We ran r2SCAN+rVV10 on CsMg4Sb2As (P4/mmm) and found that its electron effective mass for density of states calculations is 0.31 m_0, its NC (300 K) is 4.4e+18 cm^-3, its ΔE to next CB is 0.30 eV, its valence-band hole effective mass is 0.81 m_0, its valence band DOS mass is 3.5 m_0 and its valence band effective density of states Nv at 300 K is 1.6e+20 cm^-3.
We ran r2SCAN+rVV10 on Eu2SeI2 (R-3m) and found that its electron effective mass for density of states calculations is 1.6 m_0, its NC (300 K) is 5e+19 cm^-3, its CB1–CB2 separation within the CBM spin channel is 1.74 eV, its energy offset to the CBM of the other spin channel is 0.53 eV, its valence-band hole effective mass is 6.0 m_0 and its valence band DOS mass is 5.6 m_0.
When AgRhSe2 (P63/mmc) is calculated with r²SCAN, the electron effective mass for density of states calculations is 0.86 m_0, the NC (300 K) is 2e+19 cm^-3, the ΔE to next CB is 1.07 eV, the valence-band hole effective mass is 1.8 m_0, the valence band DOS mass is 5.3 m_0 and the valence band effective density of states Nv at 300 K is 3.1e+20 cm^-3.
When C8H8Br2O6 (P21/c) is calculated with r2SCAN+rVV10, the electron effective mass for density of states calculations is 3.0 m_0, the NC (300 K) is 1.3e+20 cm^-3, the ΔE to next CB is 0.17 eV, the valence-band hole effective mass is 6.9 m_0, the valence band DOS mass is 6.3 m_0 and the valence band effective density of states Nv at 300 K is 4e+20 cm^-3.